Computed values

We ran r²SCAN+rVV10 on the reaction SiH4(g) → SiH3* + H* (dissociative adsorption) at the two atoms of one dimer (bare Ge and bare Ge) on clean Si(001)-2×1, with its top layer of Ge (2.36 nm² cell) and found that its transition-state interatomic distance of the Si–Ge bond made in the reaction is 2.72 angstrom, its transition-state interatomic distance of the H–Ge bond made in the reaction is 1.67 angstrom, its TS bond length of the Si–H bond that is cleaved is 1.78 angstrom and its lower bound on the imaginary mode frequency at the first-order saddle point is 264 cm^-1.